{"formula": "Sr2ZnO3", "sg": "C2/c, #15", "xc": "r²SCAN", "B0 [GPa]": 91}